Calculations on a (010)-oriented surface of Y2RhSi2 [#12] (6.3 Å slab) with r2SCAN meta-GGA yield a surface energy σ of 1.78 J/m2. Calculations on a (110)-oriented surface of MgSc2Hf [#123] (4.5 Å slab) with SevenNet-0 (machine-learned potential) yield a surface energy σ of 1.00 J/m2. Calculations on a (100)-oriented surface of PdAu4In [#12] (8.7 Å slab) with DFT (PBEsol) yield a surface energy σ of 1.21 J/m2. Calculations on a (10-10)-oriented surface of La2Cu3Ga6 [#189] (6.6 Å slab) with HSE06 hybrid DFT (remark: doubtful: it includes the strain energy of another functional's geometry) yield a surface energy σ of 1.21 J/m2. With vdW-DF-C09, we obtain for a (11-20)-oriented surface of Ba2MgAu [#160] (14.2 Å slab) (remark: doubtful: it includes the strain energy of another functional's geometry) a surface energy σ of 0.72 J/m2. With HSE06 hybrid DFT, we obtain for a (10-10)-oriented surface of Y3PtAl3Si2 [#189] (17.8 Å slab) (remark: doubtful: it includes the strain energy of another functional's geometry) a surface energy σ of 1.18 J/m2. Calculations on a (10-11)-oriented surface of Mg6Pt2Ag [#164] (14.4 Å slab) with SevenNet-0 (machine-learned potential) yield a surface energy σ of 0.63 J/m2. With PET-OMAD-S (machine-learned potential), we obtain for the (100) surface of PtAu3In2 [C2/m] (19.0 Å film) a surface energy σ of 1.06 J/m2. With HSE06 hybrid DFT, we obtain for a (11-20)-oriented surface of UCu2P2 [#164] (5.8 Å slab) (remark: doubtful: it includes the strain energy of another functional's geometry) a surface energy σ of 1.16 J/m2. Calculations on a (110)-oriented surface of Mg4Ag5Sn [#123] (7.2 Å slab) with DFT (PBEsol) yield a surface energy σ of 0.81 J/m2. With HISS, we obtain for a (110)-oriented surface of La5Ag4Cu [#123] (10.4 Å slab) (remark: doubtful: it includes the strain energy of another functional's geometry) a surface energy σ of 0.80 J/m2. With HSE12, we obtain for a (001)-oriented surface of LaCoAl [#14] (10.1 Å slab) (remark: doubtful: it includes the strain energy of another functional's geometry) a surface energy σ of 1.28 J/m2.